DFT results

* C at the Σ13 (320)[001] symmetric tilt grain boundary in fcc Cu, one solute atom per 0.69 nm²: PBEsol (remark: the same calculation in r2SCAN missed its lab check) minimum segregation energy over all sites, relative to an interstitial site in bulk Cu (negative if bound) -0.71 eV